Computed values

According to r2SCAN meta-GGA, HfNb(PO4)3 in R3c has a volume per atom of 14.8 A^3/atom.
At the r2SCAN meta-GGA level, ZrTa2Nb3 in P4/mmm shows a volume per atom of 18.8 A^3/atom.
At the r²SCAN+rVV10 level, Ca3Pm2UAs6 in C2/m shows a volume per atom of 25.9 A^3/atom.
At the r2SCAN meta-GGA level, Na3Ba4Mg in P4/mmm shows a volume per atom of 49.9 A^3/atom.
According to r2SCAN meta-GGA, PrScGe in I4/mmm has a volume per atom of 25.3 A^3/atom.
At the r2SCAN meta-GGA level, Ba2HfOS3 in Immm shows a volume per atom of 24.2 A^3/atom.
According to r2SCAN meta-GGA, CaMn2As2 in I4/mmm has a volume per atom of 20.4 A^3/atom.
According to r2SCAN meta-GGA, YScPd in Pnma has a volume per atom of 22.9 A^3/atom.
At the r²SCAN+rVV10 level, Cs3Pb2MgBr9 in P-3m1 shows a volume per atom of 36.9 A^3/atom.
At the r2SCAN meta-GGA level, LaY2Au2 in P4/mbm shows a volume per atom of 26.4 A^3/atom.
At the r2SCAN meta-GGA level, ordered Ni3Sn0.75Si0.25 in P4/mmm shows a volume per atom of 12.0 A^3/atom.
According to r²SCAN+rVV10, SrCa2Sn3Te6 in C2/m has a volume per atom of 33.2 A^3/atom.